DFT results

BiSbSeTe2 (P2/m), -0.75% strain applied along the [010] axis | rVV10 (remark: without LO-TO splitting) | highest zone-center phonon frequency 158 cm-1
In2GaAlP4 (Cm), (100) in-plane biaxial strain of -3.6% | HSE | theoretical band gap 1.63 eV; vs lab value: unstrained Al0.25Ga0.25In0.5P (alloy, F-43m): band gap 2.25 eV (disordered alloy, at direct-indirect crossover composition)
V4Cr (R-3m), sheared by +0.75% between the [11-20] and [0001] axes | r²SCAN (remark: without LO-TO splitting) | highest zone-center phonon frequency 280 cm-1
NaH3N3C3O3Cl (R3m) | r²SCAN | static dielectric constant 4.1
ordered Mg0.5Zn0.5O (R3m) | LDA | theoretical band gap 1.66 eV; vs lab value: Mg0.5Zn0.5O (alloy): band gap 4.5 eV (film, metastable solid solution)
Ga4PAs2Bi (Amm2) | PET-OMAD-S (machine-learned potential) | shear modulus (Hill average) 29.07 GPa | Young's modulus (Hill average) 74.64 GPa | Poisson's ratio (Hill average) 0.284 | longitudinal speed of sound in a polycrystal 4.087 km/s | transverse speed of sound in a polycrystal 2.245 km/s | elastic Debye temperature 258.1 K
Sc6AlN7 (Immm) | HSE12s (remark: without LO-TO splitting) | highest zone-center phonon frequency 752 cm-1
Zr4NiPd (P4/mmm) | r²SCAN | formation energy -0.37 eV/atom
K2Li4LaAcAs4 (C2/m) | TASK | theoretical band gap 2.00 eV
ZrCuIn (F-43m) | GGA-PBEsol | lowest optical phonon at the zone centre (negative if imaginary) 176.5 cm⁻¹
YScAu2Ge2 (P3m1) | HSE12s+SOC | density of states within about 0.2 eV of the Fermi level 0.210 states/eV per atom
Nb2Ni (I4/mcm), +0.8% biaxial strain in the (100) plane | GGA-PBEsol | lowest optical phonon at the zone centre (negative if imaginary) 92.27 cm⁻¹
V7Pt (I4/mmm) | HSE | density of states within about 0.2 eV of the Fermi level 0.500 states/eV per atom | shear modulus (Hill average) 74.06 GPa | Young's modulus (Hill average) 200.8 GPa | elastic constant C11 314.4 GPa | elastic constant C12 220.4 GPa | elastic constant C13 156.0 GPa
BaSrMg4Ag6 (P6/mmm) | PET-OMat-S (machine-learned potential) | shear modulus (Hill average) 21.65 GPa | Young's modulus (Hill average) 56.18 GPa | elastic constant C11 70.55 GPa | elastic constant C12 30.61 GPa | elastic constant C13 31.95 GPa | elastic constant C33 88.64 GPa
HgHf2Ti (P4/mmm) | LDA | formation energy -0.14 eV/atom
ordered Sr0.25Ca0.75Ge (Cm) | r²SCAN | density of states within about 0.2 eV of the Fermi level 0.351 states/eV per atom
Pt3Pd3Ge2Si (P-6) | GGA-PBEsol | bulk modulus 201 GPa
ordered MgSe0.5Te0.5 (I-42d) | PET-OMAD-S (machine-learned potential) | bulk modulus 38 GPa
NbMo2 (Cmme) | r²SCAN | density of states within about 0.2 eV of the Fermi level 0.558 states/eV per atom | Drude plasma energy (mean over directions) 6.870 eV | resistivity times mean free path, ρλ (mean over directions) 8.407 10⁻¹⁶ Ω m²
Zn2SiGeSe6 (R3), +1.5% strain applied along the [0001] axis | HSE06+D3(BJ) | lowest optical phonon at the zone centre (negative if imaginary) 48.11 cm⁻¹
ordered W0.25Mo0.75Te2 (Imm2) | r2SCAN+rVV10 (remark: doubtful) | hole mass (harmonic mean over directions) 1.353 m_e
Ga2AlAs3 (Cmc21) | GGA-PBEsol | hole mass (harmonic mean over directions) 0.151 m_e | shear modulus (Hill average) 40.87 GPa | Young's modulus (Hill average) 102.7 GPa | highest zone-centre vibration of the computed cell 364.2 cm⁻¹ | Poisson's ratio (Hill average) 0.256 | Vickers hardness (empirical estimate) 6.171 GPa
TiGaSi (Cmcm) | PET-OMAD-S (machine-learned potential) | shear modulus (Hill average) 85.46 GPa | Young's modulus (Hill average) 206.8 GPa | Poisson's ratio (Hill average) 0.210 | longitudinal speed of sound in a polycrystal 6.510 km/s | transverse speed of sound in a polycrystal 3.945 km/s | elastic Debye temperature 530.0 K
YAgSe2 (P-3m1) | r2SCAN+D3(BJ)-ATM | hole mass (harmonic mean over directions) 0.343 m_e
Cs2AgAuTiS4 (C222), at 1 GPa | MS-PBEl | theoretical smallest direct gap 1.996 eV
CaPtZnAl2 (I4mm) | AM05+SOC | density of states within about 0.2 eV of the Fermi level 0.489 states/eV per atom
Zr3Te (Pm-3m) | GGA-PBEsol (remark: doubtful: the cell is unstable against strain in DFT) | elastic constant C11 96.13 GPa | elastic constant C12 120.5 GPa | elastic constant C44 66.00 GPa
Li3CeBi2 (P-3m1), (10-10) in-plane biaxial strain of +1.5% | PET-OMat-S (machine-learned potential) (remark: without LO-TO splitting) | highest zone-center phonon frequency 342 cm-1
LaPtI (P-3m1), (0001) in-plane biaxial strain of +0.75% | MACE-MPA-0+D3(BJ) (machine-learned potential) | volume 32.2 Å³/atom
L12 CrPd3 (Pm-3m) | OFR2 | net magnetic moment 0.00 μB/atom
Zr2MoPd (P4/mmm), fixed Ti2MoPd cell | rev-vdW-DF2 | density of states within about 0.2 eV of the Fermi level 0.522 states/eV per atom | mean Fermi velocity 3.551 10⁵ m/s
PbWS4 (P1) | vdW-DF-C09 | density of states within about 0.4 eV of the Fermi level 0.469 states/eV per atom